DFT results

compound; case; method; remark; result
amorphous In-Zn-O with In:Zn = 2:1; O atom (neighbours Zn at 1.96 Å (which has 4 O), Zn at 2.00 Å (5 O), In at 2.14 Å (4 O), In at 2.42 Å (6 O)), defect-free, melt-quenched sample 7; r2SCAN; "not checked against measurements; a learned potential made the glass"; initial-state ΔBE(O 1s) vs. the O mean in the defect-free film 0.07 eV
amorphous InGaZnO4 (cooled at 3 K/ps); "O atom (bonded to 3 In and 1 Ga; 3.03 Å from the defect) at an O vacancy holding one H (charge -1; as H on metal; the missing O was bonded to 1 In, 1 Ga and 1 Zn; nearest metals Ga at 1.6 Å, In at 1.9 Å, Zn at 1.9 Å, Ga at 3.2 Å and In at 3.5 Å)"; r2SCAN; "not checked against measurements; a learned potential made the glass; metals trap two of the electrons, and in HSE06 such forms are almost never as stable as charge +1; includes a lasting rearrangement of the glass; without the cell's charged background, about 0.2 eV higher per unit of positive charge; with the core hole its sign may differ"; "initial-state ΔBE(O 1s) vs. the O mean in the defect-free film -0.21 eV; initial-state chemical shift of the O 1s XPS binding energy from the same atom's defect-free value 0.00 eV"
amorphous In-Ga oxide (In:Ga = 1:1); "O atom (bonded to 1 In and 2 Ga; 1.87 Å from the defect) at an O vacancy (charge +2; the missing O was bonded to 3 Ga; nearest metals Ga at 2.0 Å, Ga at 2.2 Å, Ga at 2.3 Å, Ga at 3.2 Å and In at 3.5 Å)"; r2SCAN; "not checked against measurements; a learned potential made the glass; without the cell's charged background, about 0.2 eV higher per unit of positive charge; with the core hole its sign may differ"; "initial-state ΔBE(O 1s) vs. the O mean in the defect-free film -0.02 eV; initial-state chemical shift of the O 1s XPS binding energy from the same atom's defect-free value 0.31 eV"
amorphous In-Ga oxide (In:Ga = 2:1); "O atom (bonded to 2 In and 1 Ga; 3.76 Å from the defect) at interstitial H (charge -1; as H on metal; nearest metals In at 1.8 Å, In at 1.8 Å, Ga at 3.0 Å, Ga at 3.1 Å and In at 3.3 Å)"; r2SCAN; "not checked against measurements; a learned potential made the glass; usually not the lowest form at this charge; without the cell's charged background, about 0.2 eV higher per unit of positive charge; with the core hole its sign may differ"; "initial-state ΔBE(O 1s) vs. the O mean in the defect-free film -0.37 eV; initial-state chemical shift of the O 1s XPS binding energy from the same atom's defect-free value 0.03 eV"
amorphous In-Ga-O with In:Ga = 3:1; "O atom (of a hydroxyl; neighbours Ga at 1.94 Å (which has 4 O), In at 2.29 Å (5 O), In at 2.35 Å (6 O); H at 0.978 Å; 0.98 Å from the defect) at interstitial H (charge +1; as a hydroxyl; nearest metals Ga at 2.4 Å, In at 2.6 Å, In at 2.7 Å, In at 3.4 Å and In at 3.6 Å)"; r2SCAN; "not checked against measurements; a learned potential made the glass; without the cell's charged background, about 0.2 eV higher per unit of positive charge; with the core hole its sign may differ"; "initial-state ΔBE(O 1s) vs. the O mean in the defect-free film 1.95 eV; initial-state chemical shift of the O 1s XPS binding energy from the same atom's defect-free value 2.19 eV"
amorphous In-Zn-O with In:Zn = 1:1; "O atom (bonded to 3 In and 1 Zn; 3.16 Å from the defect) at an O vacancy holding one H (charge +1; as H on metal; the missing O was bonded to 3 In; nearest metals In at 1.9 Å, In at 2.3 Å, In at 2.6 Å, Zn at 3.3 Å and Zn at 3.3 Å)"; r2SCAN; "not checked against measurements; a learned potential made the glass; includes a lasting rearrangement of the glass; without the cell's charged background, about 0.2 eV higher per unit of positive charge; with the core hole its sign may differ"; "initial-state ΔBE(O 1s) vs. the O mean in the defect-free film 0.16 eV; initial-state chemical shift of the O 1s XPS binding energy from the same atom's defect-free value -0.29 eV"
amorphous Ga-Zn-O with Ga:Zn = 1:1; "O atom (bonded to 1 Ga and 3 Zn; 3.89 Å from the defect) at an O vacancy (charge +2; the missing O was bonded to 2 Ga and 1 Zn; nearest metals Ga at 2.0 Å, Ga at 2.1 Å, Zn at 2.5 Å, Ga at 3.3 Å and Ga at 3.4 Å)"; r2SCAN; "not checked against measurements; a learned potential made the glass; without the cell's charged background, about 0.2 eV higher per unit of positive charge; with the core hole its sign may differ"; "initial-state ΔBE(O 1s) vs. the O mean in the defect-free film 0.57 eV; initial-state chemical shift of the O 1s XPS binding energy from the same atom's defect-free value -0.03 eV"
amorphous In-Ga-Zn-O (In:Ga:Zn = 10:1:1); "O atom (bonded to 2 In and 1 Zn; to 3 In and 1 Zn without the defect; 3.06 Å from the defect) at an O vacancy with one H 2.5 Å away (charge -1; as H on metal; the missing O was bonded to 3 In and 1 Ga; the metals nearest to the vacant site are Ga at 1.6 Å, In at 2.1 Å, In at 2.2 Å, In at 2.4 Å and In at 3.6 Å)"; r2SCAN; "not checked against measurements; a learned potential made the glass; the structure isn't a minimum in HSE06; metals trap two of the electrons, and in HSE06 such forms are almost never as stable as charge +1; without the cell's charged background, about 0.2 eV higher per unit of positive charge; with the core hole its sign may differ"; "initial-state ΔBE(O 1s) vs. the O mean in the defect-free film -0.59 eV; initial-state chemical shift of the O 1s XPS binding energy from the same atom's defect-free value -0.19 eV"
amorphous Ga-Zn-O with Ga:Zn = 1:5; "O atom (bonded to 2 Ga and 2 Zn; to 2 Ga and 1 Zn without the defect; 3.09 Å from the defect) at an O vacancy holding one H (charge -1; as H on metal; the missing O was bonded to 4 Zn; nearest metals Zn at 1.6 Å, Zn at 1.8 Å, Zn at 1.8 Å, Zn at 2.5 Å and Zn at 3.4 Å)"; r2SCAN; "not checked against measurements; a learned potential made the glass; metals trap two of the electrons, and in HSE06 such forms are almost never as stable as charge +1; without the cell's charged background, about 0.2 eV higher per unit of positive charge; with the core hole its sign may differ"; "initial-state ΔBE(O 1s) vs. the O mean in the defect-free film 0.20 eV; initial-state chemical shift of the O 1s XPS binding energy from the same atom's defect-free value -0.04 eV"
amorphous In-Zn-O with In:Zn = 1:5; "O atom (bonded to 1 In and 3 Zn; 3.00 Å from the defect) at interstitial H (charge +1; as a hydroxyl; nearest metals Zn at 2.2 Å, Zn at 2.3 Å, Zn at 2.4 Å, Zn at 2.5 Å and Zn at 2.6 Å)"; r2SCAN; "not checked against measurements; a learned potential made the glass; without the cell's charged background, about 0.2 eV higher per unit of positive charge; with the core hole its sign may differ"; "initial-state ΔBE(O 1s) vs. the O mean in the defect-free film 0.22 eV; initial-state chemical shift of the O 1s XPS binding energy from the same atom's defect-free value 0.23 eV"
amorphous In-Ga-Zn-O (In:Ga:Zn = 3:2:1); "O atom (neighbours In at 2.06 Å (which has 5 O), In at 2.09 Å (5 O), In at 2.10 Å (6 O); 2.58 Å from the defect) at an O vacancy holding one H (charge -1; as H on metal; the missing O was bonded to 3 In; nearest metals In at 1.9 Å, In at 2.0 Å, In at 2.4 Å, In at 3.0 Å and Ga at 3.5 Å)"; r2SCAN; "not checked against measurements; a learned potential made the glass; metals trap two of the electrons, and in HSE06 such forms are almost never as stable as charge +1; without the cell's charged background, about 0.2 eV higher per unit of positive charge; with the core hole its sign may differ"; "initial-state ΔBE(O 1s) vs. the O mean in the defect-free film -0.65 eV; initial-state chemical shift of the O 1s XPS binding energy from the same atom's defect-free value -0.43 eV"
amorphous Ga-Zn-O with Ga:Zn = 5:1; "O atom (bonded to 1 Ga and 2 Zn; 3.15 Å from the defect) at interstitial H (charge +1; as a hydroxyl; nearest metals Ga at 2.4 Å, Ga at 2.4 Å, Ga at 2.5 Å, Ga at 2.9 Å and Zn at 3.1 Å)"; r2SCAN; "not checked against measurements; a learned potential made the glass; without the cell's charged background, about 0.2 eV higher per unit of positive charge; with the core hole its sign may differ"; "initial-state ΔBE(O 1s) vs. the O mean in the defect-free film -0.08 eV; initial-state chemical shift of the O 1s XPS binding energy from the same atom's defect-free value 0.15 eV"
amorphous In-Ga-Zn oxide (In:Ga:Zn = 2:3:1); "O atom (bonded to 2 In and 1 Ga; 3.28 Å from the defect) at interstitial H (charge -1; as a hydroxyl; nearest metals Zn at 2.3 Å, Ga at 2.5 Å, In at 2.7 Å, In at 3.0 Å and Ga at 3.1 Å)"; r2SCAN; "not checked against measurements; a learned potential made the glass; it may ionize in a larger cell; metals trap two of the electrons, and in HSE06 such forms are almost never as stable as charge +1; includes a lasting rearrangement of the glass; without the cell's charged background, about 0.2 eV higher per unit of positive charge; with the core hole its sign may differ"; "initial-state ΔBE(O 1s) vs. the O mean in the defect-free film -0.10 eV; initial-state chemical shift of the O 1s XPS binding energy from the same atom's defect-free value 0.12 eV"
amorphous Ga-Zn-O with Ga:Zn = 1:2; "O atom (neighbours Ga at 1.83 Å (which has 4 O), Zn at 1.88 Å (4 O), Zn at 1.92 Å (4 O); 3.75 Å from the defect) at an O vacancy (charge +2; the missing O was bonded to 1 Ga and 2 Zn; nearest metals Zn at 2.4 Å, Ga at 2.4 Å, Zn at 3.0 Å, Zn at 3.2 Å and Zn at 3.5 Å)"; r2SCAN; "not checked against measurements; a learned potential made the glass; without the cell's charged background, about 0.2 eV higher per unit of positive charge; with the core hole its sign may differ"; "initial-state ΔBE(O 1s) vs. the O mean in the defect-free film -0.55 eV; initial-state chemical shift of the O 1s XPS binding energy from the same atom's defect-free value -0.85 eV"
amorphous Ga-Zn-O with Ga:Zn = 2:1; "O atom (bonded to 2 Ga and 1 Zn; 2.89 Å from the defect) at interstitial H (charge +1; as a hydroxyl; nearest metals Ga at 2.5 Å, Zn at 2.6 Å, Ga at 3.2 Å, Zn at 3.3 Å and Ga at 3.3 Å)"; r2SCAN; "not checked against measurements; a learned potential made the glass; includes a lasting rearrangement of the glass; without the cell's charged background, about 0.2 eV higher per unit of positive charge; with the core hole its sign may differ"; "initial-state ΔBE(O 1s) vs. the O mean in the defect-free film -0.17 eV; initial-state chemical shift of the O 1s XPS binding energy from the same atom's defect-free value -0.01 eV"
amorphous In-Ga-Zn-O (In:Ga:Zn = 1:4:1); "O atom (bonded to 2 Ga and 1 Zn; 3.70 Å from the defect) at an O vacancy holding one H (charge +1; as H on metal; the missing O was bonded to 2 Ga and 1 Zn; nearest metals Ga at 1.9 Å, Ga at 1.9 Å, Zn at 2.3 Å, Zn at 3.6 Å and Zn at 3.7 Å)"; r2SCAN; "not checked against measurements; a learned potential made the glass; without the cell's charged background, about 0.2 eV higher per unit of positive charge; with the core hole its sign may differ"; "initial-state ΔBE(O 1s) vs. the O mean in the defect-free film -0.15 eV; initial-state chemical shift of the O 1s XPS binding energy from the same atom's defect-free value 0.01 eV"